DFT results

We ran r2SCAN+rVV10 shifted to the HSE06 gap on Mg2CdSe3 [Cc] and found that its long-wavelength refractive index is 2.20, its ion-clamped dielectric constant is 4.86, its 589 nm refractive index is 2.32, its zero-frequency electronic birefringence Δn(0) is 0.005, its birefringence (λ = 589 nm) is 0.007 and its Abbe's number is 12.